Calculated properties

* non-crystalline Si3N4 with surface concentrations [NH2] = 4.3 nm⁻² and [NH] = 4.3 nm⁻², etch step (*N)2(*NH)SiF + HF(g) → (*N)(*NH)SiF2 + *NH (HF breaking the Si-N back bond (to *N)), Si site with initial bond lengths Si-F 1.61 Å and Si-N 1.70, 1.78, 1.82 Å, breaking the 1.78 Å bond, 1.16 nm² cell: HSE06-D3(BJ)//r²SCAN+rVV10 (remark: not checked against measurements; a proton is already shared or passed in the adsorbed state; one patch of a glass that a learned potential made; one site of one small amorphous model; the surface is metastable, as it has a lower form) adsorption energy before reaction (negative if bound) -0.71 eV
* H-Si(110) surface with each top Si atom singly terminated, etch step (*Si)Si(OH)3 + H2O(g) → *SiH + Si(OH)4(g) (H2O breaking the last Si-Si back bond; once the site has reacted with 2 H2O), 1.25 nm² supercell: r²SCAN+rVV10 (remark: not checked against measurements) adsorption energy before reaction (negative if bound) -0.51 eV